HSE06 on r²SCAN geometries predicts that a Zn atom (with a share of the trapped electrons; neighbours O at 1.93, 2.00 and 2.05 Å; nearest metal Zn at 2.59 Å; 1.72 Å from the defect) at an O vacancy (charge 0; the missing O was bonded to 1 In and 3 Zn; nearest metals Zn at 1.7 Å, Zn at 1.7 Å, Zn at 1.7 Å, In at 2.5 Å and In at 3.4 Å) in amorphous ternary oxide containing indium and zinc in a mole ratio of 1 to 5 (remark: such values missed their lab check; a learned potential made the glass) has a quadrupole coupling C_Q of ⁶⁷Zn of 17.1 MHz and a field-gradient asymmetry η of 0.67.

r²SCAN gives a Zn atom (bonded to 4 O; 3.09 Å from the defect) at interstitial H (charge -1; as a hydroxyl; nearest metals Zn at 2.4 Å, Ga at 2.4 Å, Zn at 2.5 Å, Zn at 2.7 Å and Zn at 2.7 Å) in amorphous ternary oxide containing gallium and zinc in a mole ratio of 1 to 5 (remark: such values missed their lab check; a learned potential made the glass; metals trap two of the electrons, and in HSE06 such forms are almost never as stable as charge +1; includes a lasting rearrangement of the glass) a quadrupole coupling C_Q of ⁶⁷Zn of 25.1 MHz and a field-gradient asymmetry η of 0.79.

r²SCAN gives a Zn atom (bonded to 5 O at 1.99 to 2.20 Å) in amorphous ternary oxide containing gallium and zinc in a mole ratio of 2 to 1 (pristine, quenched model 5) (remark: such values missed their lab check; a learned potential made the glass) a quadrupole coupling C_Q of ⁶⁷Zn of -11.3 MHz and a field-gradient asymmetry η of 0.59.

HSE06 on r²SCAN geometries gives a Zn atom (bonded to 4 O; 3.66 Å from the defect) at an O vacancy with two H 3.6 and 3.9 Å away (charge +2; as one H on metal and a hydroxyl; the missing O was bonded to 1 In and 3 Zn; the metals nearest to the vacant site are Zn at 1.7 Å, Zn at 2.2 Å, Zn at 2.2 Å, In at 2.5 Å and Zn at 3.0 Å) in amorphous 2:1:3 indium-gallium-zinc oxide (remark: such values missed their lab check; a learned potential made the glass) a quadrupole coupling C_Q of ⁶⁷Zn of 29.8 MHz.

HSE06 on r²SCAN geometries predicts that a Zn atom (bonded to 4 O; 3.91 Å from the defect) at an O vacancy holding one H (charge -1; as H on metal; the missing O was bonded to 2 Ga and 1 Zn; nearest metals Ga at 1.5 Å, Ga at 1.5 Å, Zn at 2.1 Å, Zn at 3.5 Å and Zn at 3.6 Å) in amorphous 1:4:1 indium-gallium-zinc oxide (remark: such values missed their lab check; a learned potential made the glass; metals trap two of the electrons, and in HSE06 such forms are almost never as stable as charge +1; the sign means little, as η is near 1) has a quadrupole coupling C_Q of ⁶⁷Zn of -14.0 MHz.

LAK on r²SCAN geometries gives a Zn atom (with a share of the trapped electrons; neighbours O at 1.99, 1.99 and 2.10 Å; nearest metal In at 2.63 Å; 2.35 Å from the defect) at interstitial H (charge -1; as a hydroxyl; nearest metals Zn at 2.3 Å, Zn at 2.7 Å, Zn at 2.7 Å, Ga at 2.8 Å and In at 2.8 Å) in amorphous In-Ga-Zn oxide (In:Ga:Zn = 1:1:4) (remark: such values missed their lab check; a learned potential made the glass; metals trap two of the electrons, and in HSE06 such forms are almost never as stable as charge +1; includes a lasting rearrangement of the glass) a quadrupole coupling C_Q of ⁶⁷Zn of 19.1 MHz and a field-gradient asymmetry η of 0.42.

LAK on r²SCAN geometries predicts that a Zn atom (bonded to 4 O; to 5 O without the defect; 3.48 Å from the defect) at an O vacancy holding two H (charge 0; as two H on metals; the missing O was bonded to 4 In; nearest metals In at 2.1 Å, In at 2.3 Å, In at 2.4 Å, In at 2.8 Å and Zn at 3.7 Å) in amorphous ternary oxide containing indium and zinc in a mole ratio of 2 to 1 (remark: such values missed their lab check; a learned potential made the glass) has a quadrupole coupling C_Q of ⁶⁷Zn of 30.6 MHz.

LAK on r²SCAN geometries predicts that a Zn atom (bonded to 4 O; 3.59 Å from the defect) at an O vacancy with one H 2.9 Å away (charge -1; as H on metal; the missing O was bonded to 2 Ga and 1 Zn; the metals nearest to the vacant site are In at 2.1 Å, In at 2.1 Å, Zn at 2.2 Å, Zn at 3.3 Å and Ga at 3.4 Å) in amorphous 2:1:2 indium-gallium-zinc oxide (remark: such values missed their lab check; a learned potential made the glass; it may ionize in a larger cell; metals trap two of the electrons, and in HSE06 such forms are almost never as stable as charge +1; includes a lasting rearrangement of the glass) has a quadrupole coupling C_Q of ⁶⁷Zn of 16.4 MHz.